Compound & System & Theory & Remark & Vibrational frequency in the harmonic approximation [1/cm] \\
\hline
α-cristobalite SiO2(101) with 4.9 single silanols per nm² & band of the bend of NH bonded to Hf and N (mixed with the rock of CH3 bonded to N; the higher in wavenumber of 2 such; one mode per cell) at the reacting site after the step O-HfCl3* + Me2NNH2 → O-HfCl2(NHNMe2)* + HCl (earlier: HfCl4 binds at O-H and loses Cl as HCl), 1.6 nm² cell & r2SCAN+rVV10 & such values missed their lab check in r2SCAN+rVV10; the product may have lower forms & 1288 \\